PbHg2GeO6 (#155), (2,2) superlattice by MACE-MPA-0 (machine-learned potential) -> volume 13.1 Å³ per atom
PbSnMn3V3 (#187), (1,1) superlattice by PBE (remark: doubtful: it includes the strain energy of another functional's geometry) -> formation energy 0.16 eV per atom
ordered Hf0.5Zr0.5NbN2 (#26), (2,2) superlattice by PBE -> density 9.413 g/cm³, mean distance to the nearest neighbour 2.228 Å, lattice constant a 5.562 Å, lattice constant b 6.120 Å, lattice constant c 5.302 Å, mean distance from Zr to its 6 nearest neighbours 2.289 Å
ordered Zr2CSe0.5S0.5 (#187), (1,1) superlattice by PBEsol -> volume 15.4 Å³ per atom
La4SbBi3 (Pm-3m) by PET-OMAD-S+D3(BJ) (machine-learned potential) -> formation energy -0.87 eV per atom
ordered Ta0.25Nb0.75N (#25) by LAK -> density of states within about 0.4 eV of the Fermi level 0.160 states/eV per atom
Al3AsSb2 (#156) by PBE+D3 -> hole mass (harmonic mean over directions) 0.183 m_e
SnS2, nanosheet, bilayer, 0° twist, S atop Sn by HSE06 -> ionization potential 7.33 eV
B2NAs (#160) by GFN1-xTB (tight binding) -> density of states within about 0.4 eV of the Fermi level 0.032 states/eV per atom
SnHfGeSiO8 (#3), (2,2) superlattice by PBEsol (remark: doubtful) -> hole mass (harmonic mean over directions) 2.829 m_e
MoS2, nanosheet by LDA -> ionization potential 6.16 eV
Zr2NiPtGe2 (P-4m2), 1 + 1 superlattice by PBEsol -> mean electron effective mass 0.74 electron masses
Bi2MnTe4, nanosheet, double layer, interlayer rotation 180°, Te–Te eclipsed across the interface by PBE+D3(BJ) -> ionization potential 4.53 eV
ordered Cs0.5Rb0.5SnBr3 (#123), (1,1) superlattice by PET-OMAD-S (machine-learned potential) -> bulk modulus 21 GPa
TaAsP (#13), (2,2) superlattice by PBE -> calculated band gap 0.00 eV
ordered CdPbS0.5Se0.5Te (#6), (1,1) superlattice by HSE06 -> calculated band gap 0.84 eV
ordered PdSi0.5Ge0.5 (#14), (2,2) superlattice by r²SCAN -> density 8.410 g/cm³, mean distance to the nearest neighbour 2.460 Å, lattice constant a 6.911 Å, lattice constant b 6.285 Å, lattice constant c 5.701 Å, β of the conventional cell 90.05 °
HfZrV2Si2Ge2 (Pmm2), 1 + 1 superlattice by MACE-MPA-0 (machine-learned potential) (remark: doubtful: it relaxed to a cell whose proportions differ from the given one's by over 8%) -> formation energy -0.32 eV per atom
ordered Mo0.5W0.5GeSi (#38), (1,1) superlattice by PBE -> calculated band gap 0.00 eV
SnPdCuAg (#6) by r²SCAN (remark: doubtful: it includes the strain energy of another functional's geometry) -> formation energy -0.12 eV per atom
ordered In0.5Ga0.25Al0.25As0.5P0.5 (#8), (4,4) superlattice by PBEsol -> density 4.647 g/cm³, mean distance to the nearest neighbour 2.443 Å, lattice constant a 13.55 Å, lattice constant b 4.081 Å, lattice constant c 14.12 Å, β of the conventional cell 100.1 °
CdZnO2 (P3m1) by PBEsol -> calculated band gap 0.00 eV
VTiSi2 (#71) by PBEsol -> formation energy -0.49 eV per atom
Al2CuCo (#123) by PET-OMat-S (machine-learned potential) -> formation energy -0.41 eV per atom
ordered MgTe0.5Se0.5 (#129), (4,4) superlattice by HSE06@PBE -> calculated band gap 1.40 eV
AgNaCl2 (#59), (2,2) superlattice by PBEsol -> mean electron effective mass 0.34 electron masses
InGaS2, sheet, two layers, parallel, S over S by r2SCAN+D3(BJ) (remark: doubtful) -> ionization potential 6.71 eV
β-AgLi (#221) by SevenNet-0 (machine-learned potential) -> bulk modulus 40 GPa
ordered W0.5Mo0.5SeS (#187), (4,4) superlattice by LDA -> mean electron effective mass 0.58 electron masses
HfSTe, nanosheet, bilayer, 0° twist, Te atop Hf by PBE+D3(BJ) -> lattice constant a 3.750 Å, mean distance to the nearest neighbour 2.653 Å, height between the outermost atoms 9.604 Å, spacing of the two layers' centres 6.372 Å
CsKSn2I6 (P4/mmm), 2 + 2 superlattice by PET-OMat-S+D3(BJ) (machine-learned potential) -> formation energy -1.17 eV per atom
PdNiPt2Ge4 (#6), (1,1) superlattice by r2SCAN+rVV10 (remark: doubtful: it includes the strain energy of another functional's geometry) -> formation energy -0.43 eV per atom